First-principles data

NiAl (#221), point defect C_i | LAK + defect scattering theory (remark: not checked against measurements; another form has nearly the same energy) | residual resistivity in the dilute limit 8.70 μΩ cm per at.%
gas-phase Ru(CO)(NH3) fragmentation yielding Ru(CO) and NH3 | CCSD(T)//ωB97X-D3(BJ) (remark: not checked against measurements) | bond dissociation energy at 0 K 1.27 eV
rupture of the Si–N linkage of Si(OH)3–NH2 (a molecular model of silicon nitride) on reaction with the F⁻ ion in water, 4 added explicit waters, c(etchant) = 1 mol/L, along the associative path | LC-ωPBE-D3(BJ)/SMD//B3LYP-D4 (remark: this method missed its lab check) | Gibbs energy of the reactant complex relative to the separated reactants (25 °C) 13.1 kJ/mol | Gibbs energy of the first transition state relative to the separated reactants (Si-F forms, 25 °C) 47.4 kJ/mol | Gibbs energy of the first intermediate relative to the separated reactants (adduct, 25 °C) 31.9 kJ/mol | Gibbs energy of the second transition state relative to the separated reactants (H transfer, 25 °C) 43.9 kJ/mol | Gibbs energy of the second intermediate relative to the separated reactants (adduct, 25 °C) 20.3 kJ/mol | Gibbs energy of the third transition state relative to the separated reactants (H transfer, 25 °C) 21.4 kJ/mol
vdW heterobilayer (top layer PtS2, bottom layer HfS2, 0° twist, AbC BcA stacking), stacking sequence read from the bottom up, capital letters denote anions, lattice-matched by strain | DFT (LDA) (remark: not checked against measurements) | energy relative to AbC AbC stacking 42.74 meV per unit cell | interlayer spacing between the facing atomic planes 2.915 Å | electrostatic potential step (vacuum above minus below) -14.9 mV | interlayer shear mode of rigid layers 12.1 cm-1 | interlayer breathing mode of rigid layers 31.0 cm-1
fluorinated rutile SnO2(110), with 9.3 F per nm², top Sn atom (originally bonded to 5 O and 1 F) carrying 3 H (the surface has 3 F fewer), 1.29 nm² cell | r²SCAN+rVV10 (remark: a state may be metastable; sensitive to the slab's thickness) | Bader charge of the Sn atom 1.67 e | total Bader charge of the ligands -0.87 e | outward displacement of the Sn atom 2.24 Å | length of the Sn atom's shortest bond to the surface 2.11 Å | number of the Sn atom's remaining bonds to the surface 1
wurtzite AlN doped with 33.3% Sc on the cation sites, (0001) growth plane, -3% biaxial strain, disorder represented by a single quasi-random Al32Sc16N48 supercell | r²SCAN+rVV10 (remark: not checked against measurements) | lattice constant a 3.164 Å | lattice constant c 5.167 Å
SiO2 (amorphous, dried, strained exposed Si, 1.4 free OH/nm²), tetrakis(ethylmethylamido)hafnium adsorbed, 10 Pa gas pressure, 1.45 nm² cell | transition-state theory on optB88-vdW//r²SCAN+rVV10 (remark: not checked against measurements; one patch of a glass that a learned potential made; the slab has a lower form) | log10 of the equilibrium fractional coverage by the intact molecule, ignoring reactions (250 °C) 0.0
Ni(CH2CHCH)Cp adsorbed on Ni-terminated δ-Ni2Si(100) (axes b < a < c) | rev-vdW-DF2 | C-H bond length within the adsorbate 1.16 Å
fluorite AuAl2(110) with a flat, clean surface, primitive surface unit cell | PBEsol + Boltzmann transport (remark: the same calculation in r2SCAN missed its lab check on pure metals; the bare face reconstructs in a wider cell) | diffuseness 1 - p of electron scattering (share of drift momentum lost, 0 if specular) 0.241 | added resistivity times thickness per surface of a thick film (averaged over current directions) 4.24 μΩ cm nm | added resistivity times thickness per surface of a thick film (current along [1-10]) 2.74 μΩ cm nm | added resistivity times thickness per surface of a thick film (current along [001]) 5.75 μΩ cm nm | diffuseness 1 - p of electron scattering (share of drift momentum lost, 0 if specular) (before relaxation) 0.225 | added resistivity times thickness per surface of a thick film (if it were fully diffuse) 17.57 μΩ cm nm
Si0.5Ge0.5(100)-(2×1), with one Cl on each dimer atom, after adsorbing 19.6 O per nm², reaction H2O(g) → O(surface) + H2(g), 1.23 nm² cell | r²SCAN+rVV10 (remark: this method missed its lab check on metals; a rebuilt layer, which a real surface needn't reach; one random arrangement of the alloy) | mean reaction energy (from zero up to this coverage) -1.44 eV
pristine Ru(0001), reaction Ru(dmbd)(CO)3 → C9H9O3Ru* + H* (by C-H scission; Ru(dmbd)(CO)3 = tricarbonyl(2,3-dimethylbutadiene)ruthenium) at a full inhibitor layer of butanal (bound by butanal → C4H7O* + ½ H2; 3.8 per nm²), 10 Pa gas pressure, 1.57 nm² cell | transition-state theory on r²SCAN+rVV10 (remark: not checked against measurements; a product has no bond to the surface, and might desorb; an unconfirmed saddle; assumes that the H is carried off; the inhibitors move aside, over an unknown barrier; with estimated vibrations) | log10 of the net rate per site in s⁻¹, ignoring competing reactions (150 °C) -14.6 | log10 of the net rate per site in s⁻¹, ignoring competing reactions (250 °C) -12.4 | log10 of the net rate per site in s⁻¹, ignoring competing reactions (350 °C) -10.8
single Ga atom on free-standing ML 1H-MoS2 with an in-plane S divacancy, both vacancies in the top face at adjacent sites, adsorption minimum, atom coming from beneath the sheet | r²SCAN+rVV10 | Bader charge of Ga 0.67 e | Hirshfeld moment of Ga 0.00 μB | net spin moment 1 μB | shortest Ga-S distance 2.62 Å
one Nb atom on suspended single-layer 1H-MoSe2 with two adjacent Se2 double vacancies, each an empty column | HSE06+rVV10 on r²SCAN+rVV10 geometries (remark: not checked against measurements; a trap on the path costs more to leave; leaving the opening costs more) | barrier to pass through the sheet from where it lands 0.52 eV
3C-SiC, point defect Ta_Si, charge state +1, free-carrier scattering neglected, defect concentration 1 × 10²⁰ cm⁻³ | r²SCAN + T-matrix and Boltzmann transport (remark: this method missed its lab check on dopants that give free carriers) | mean phonon-defect scattering rate from the mass change alone (2 THz) 3.1 ns⁻¹ | mean phonon-defect scattering rate from the mass change alone (3 THz) 37 ns⁻¹ | mean phonon-defect scattering rate from the mass change alone (4 THz) 570 ns⁻¹ | mean phonon-defect scattering rate from the mass change alone (6 THz) 140 ns⁻¹ | mean phonon-defect scattering rate from the mass change alone (8 THz) 66 ns⁻¹ | mean phonon-defect scattering rate from the mass change alone (12 THz) 62 ns⁻¹
F on O's site in amorphous In-Ga oxide (In:Ga = 1:2), at an O site originally bonded to Ga at 1.90 Å, Ga at 1.90 Å, Ga at 1.97 Å, In at 2.54 Å, Fermi level at the conduction band minimum, against ½F2 and ½O2 | HISS (remark: a learned potential made the glass; not checked against measurements; one site in one model; includes a lasting rearrangement of the glass) | formation energy (charge -1) 2.26 eV
the gas-phase reaction AgCp + H2O → Ag(OH) + CpH | ωB97M-V//PBE0-D3(BJ) (remark: not checked against measurements) | reaction enthalpy at 298 K 58.3 kJ/mol | Gibbs energy of reaction at 298 K and 1 bar 57 kJ/mol | Gibbs energy of reaction at 500 K and 1 bar 55 kJ/mol | Gibbs energy of reaction at 700 K and 1 bar 53 kJ/mol